DFT-r2SCAN predicts that an In atom (bonded to 5 O; to 6 O without the defect; 2.54 Å from the defect) at an O vacancy holding one H (charge -1; as H on metal; the missing O was bonded to 2 In and 1 Ga; nearest metals Zn at 1.7 Å, In at 2.0 Å, In at 2.5 Å, Zn at 3.0 Å and Ga at 3.5 Å) in amorphous InGaZnO₄ quenched at 270 K/ps (remark: such values missed their lab check, which had only other elements; a learned potential made the glass; it may ionize in a larger cell; metals trap two of the electrons, and in HSE06 such forms are almost never as stable as charge +1) has a ¹¹⁵In quadrupolar coupling constant C_Q of 208 MHz and an EFG tensor asymmetry of 0.02.